| crystal | symmetry | case | theory | result |
|---|---|---|---|---|
| LiMgAsO4 | Pnma | at 300 K | DFT (r2SCAN) | force from third-order IFCs as % of that from second-order IFCs at classical thermal displacements 15; percentage contribution of four-phonon processes to the scattering of heat-carrying phonons 16; percentage contribution of tunneling to thermal conductivity 16 |
| La2ZnS4 | Pnma, #62 | - | r2SCAN+rVV10 | mean force-constant self-term for La 120 N/m; mean force-constant self-term for Zn 101 N/m; mean force-constant self-term for S 100 N/m |
| P4ON6 | Pnnm, #58 | electrons | r2SCAN with spin–orbit coupling | thermopower at 900 K for a doping level of 1e+18 cm⁻³ -692 μV/K; thermopower at 900 K for a doping level of 1e+19 cm⁻³ -494 μV/K; thermopower at 900 K for a doping level of 1e+20 cm⁻³ -297 μV/K; thermopower at 900 K for a doping level of 1e+21 cm⁻³ -120 μV/K |
| Na3NiH5 | Cmcm, #63 | - | DFT (r2SCAN) | formation energy from the elements -0.25 eV atom⁻¹ |